First-principles data

With r²SCAN, we obtain for ScMg3Cu8 (No. 160) a bare intraband plasma frequency ħω_p of 5.01 eV, a minimum Drude plasma frequency over polarization directions of 4.67 eV, a lowest plasmon energy of 11.50 eV, a plasmonic quality factor −ε_1/ε_2 at 633 nm of 1.0, a fraction of incident sunlight absorbed by an opaque specimen of 25 % and a light transmittance τ_v of a 10 nm layer of 32 %. Calculations on Y3CuAl4 (No. 59) with r²SCAN yield a bare intraband plasma frequency ħω_p of 2.61 eV, a minimum Drude plasma frequency over polarization directions of 2.28 eV, a lowest plasmon energy of 13.46 eV, a plasmonic quality factor −ε_1/ε_2 at 633 nm of 0.14, a fraction of incident sunlight absorbed by an opaque specimen of 43 % and a light transmittance τ_v of a 10 nm layer of 27 %. Calculations on NbV8W3 (P3m1) with r²SCAN yield a bare intraband plasma frequency ħω_p of 3.32 eV, a minimum Drude plasma frequency over polarization directions of 2.80 eV, a lowest plasmon energy of 22.64 eV, a fraction of incident sunlight absorbed by an opaque specimen of 39 %, a light transmittance τ_v of a 10 nm layer of 11 % and a hyperbolic window width of 0.00 eV. With r²SCAN, we obtain for BaPt5Ga2 (No. 71) a bare intraband plasma frequency ħω_p of 4.18 eV, a minimum Drude plasma frequency over polarization directions of 3.56 eV, a lowest plasmon energy of 23.15 eV, a fraction of incident sunlight absorbed by an opaque specimen of 41 %, a light transmittance τ_v of a 10 nm layer of 17 % and a hyperbolic window width of 0.00 eV. Calculations on HfZrFeCo (No. 216) with r²SCAN yield a bare intraband plasma frequency ħω_p of 4.69 eV, a lowest plasmon energy of 14.58 eV, a fraction of incident sunlight absorbed by an opaque specimen of 47 %, a light transmittance τ_v of a 10 nm layer of 20 % and an average interband contribution to Im(ε) in the 800–2500 nm range of 17. With r²SCAN, we obtain for ScMgRuCu (No. 216) a bare intraband plasma frequency ħω_p of 3.26 eV, a lowest plasmon energy of 12.96 eV, a plasmonic quality factor −ε_1/ε_2 at 633 nm of 0.35, a fraction of incident sunlight absorbed by an opaque specimen of 35 %, a light transmittance τ_v of a 10 nm layer of 32 % and an average interband contribution to Im(ε) in the 800–2500 nm range of 64. Calculations on TiCoPtZn (No. 216) with r²SCAN yield a bare intraband plasma frequency ħω_p of 3.36 eV, a lowest plasmon energy of 14.59 eV, a fraction of incident sunlight absorbed by an opaque specimen of 47 %, a light transmittance τ_v of a 10 nm layer of 16 % and an average interband contribution to Im(ε) in the 800–2500 nm range of 22. With r²SCAN, we obtain for Mg3Ni6Ga2 (Im-3m) a bare intraband plasma frequency ħω_p of 3.78 eV, a lowest plasmon energy of 14.67 eV, a plasmonic quality factor −ε_1/ε_2 at 633 nm of 0.41, a fraction of incident sunlight absorbed by an opaque specimen of 36 %, a light transmittance τ_v of a 10 nm layer of 25 % and an average interband contribution to Im(ε) in the 800–2500 nm range of 43. With r²SCAN, we obtain for ZrRu5Ga4 (No. 123) a bare intraband plasma frequency ħω_p of 5.49 eV, a minimum Drude plasma frequency over polarization directions of 4.06 eV, a lowest plasmon energy of 20.30 eV, a fraction of incident sunlight absorbed by an opaque specimen of 44 %, a light transmittance τ_v of a 10 nm layer of 29 % and a hyperbolic window width of 0.00 eV. With r²SCAN, we obtain for Rh2ZnGa (No. 123) a bare intraband plasma frequency ħω_p of 6.03 eV, a minimum Drude plasma frequency over polarization directions of 5.98 eV, a lowest plasmon energy of 19.06 eV, a fraction of incident sunlight absorbed by an opaque specimen of 43 %, a light transmittance τ_v of a 10 nm layer of 26 % and a hyperbolic window width of 0.00 eV. Calculations on SrCo2Ga (R-3m) with r²SCAN yield a bare intraband plasma frequency ħω_p of 4.43 eV, a minimum Drude plasma frequency over polarization directions of 0.73 eV, a lowest plasmon energy of 5.81 eV, a plasmonic quality factor −ε_1/ε_2 at 633 nm of 0.14, a fraction of incident sunlight absorbed by an opaque specimen of 45 % and a light transmittance τ_v of a 10 nm layer of 37 %. With r²SCAN, we obtain for Sc6CuGa5 (Cmmm) a bare intraband plasma frequency ħω_p of 2.87 eV, a minimum Drude plasma frequency over polarization directions of 2.81 eV, a lowest plasmon energy of 14.07 eV, a fraction of incident sunlight absorbed by an opaque specimen of 45 %, a light transmittance τ_v of a 10 nm layer of 21 % and a hyperbolic window width of 0.00 eV.